CrSn2 (space group P6222), +1.5% biaxial strain in the (0001) plane; optB88-vdW; magnetic moment per atom: 0.8 μB per atom
Heusler FeCo2Ga, at 6 GPa; hybrid DFT (HSE06); magnetic moment per atom: 1.3 μB per atom; vs expt.: FeCo2Ga (Fm-3m) at ambient pressure: saturation moment per atom = 1.3 μB (low temperature compared to Tc, SQUID magnetometry)
Y3TiN (space group Pm-3m); DFT (r2SCAN) (remark: doubtful: two programs disagree under PBEsol); magnetic moment per atom: 0.8 μB per atom
Nb2VC (space group P63/mmc, no. 194); DFT (PBEsol); magnetic moment per atom: 0.4 μB per atom
HoPo (space group I4/mmm), +3% biaxial strain in the (001) plane, other dimensions held; HSE03 (remark: doubtful: the cells may be in different spin or electronic states, so their differences needn't come from the stated change); magnetic moment per atom: 0.0 μB per atom
Ge2MnTe4 (space group R-3m, no. 166), +1% biaxial strain in the (0001) plane; rev-vdW-DF2; magnetic moment per atom: 0.4 μB per atom
TiVPtS6 (space group Cm, no. 8), -3% biaxial strain in the (010) plane, other dimensions held; DFT-LDA; magnetic moment per atom: 0.1 μB per atom
orthorhombic lutetium nickelate, +4.5% shear strain between [010] and [100]; HSE12; magnetic moment per atom: 0.2 μB per atom
Nb2Mn3Al (space group P4/mmm, no. 123), on the lattice of V2Mn3Al; DFT (PBEsol); magnetic moment per atom: 0.2 μB per atom
Mn4PdPt (space group Amm2); DFT (PBEsol) (remark: doubtful); magnetic moment per atom: 0.1 μB per atom
Rh3Ni2Cu (space group P3m1, no. 156); DFT-LDA; magnetic moment per atom: 0.3 μB per atom
RuPd8 (space group I4/mmm, no. 139); hybrid DFT (HSE06); magnetic moment per atom: 0.7 μB per atom
Hf5Mn4Fe (space group P4/mmm, no. 123); HISS (remark: doubtful: it relaxed to a cell whose proportions differ from the given one's by over 8%); magnetic moment per atom: 1.0 μB per atom
PdCoPt4 (space group Pmmm, no. 47), on the lattice of PdCoNi4; DFT (r2SCAN); magnetic moment per atom: 0.4 μB per atom
LaMnGe (space group Pmmn, no. 59), spins 90° spiral; hybrid DFT (HSE06); magnetic moment per atom: 0.0 μB per atom
CrPt2In (space group P4/mmm, no. 123), +2.4% biaxial strain in the (001) plane; DFT-LDA; magnetic moment per atom: 0.0 μB per atom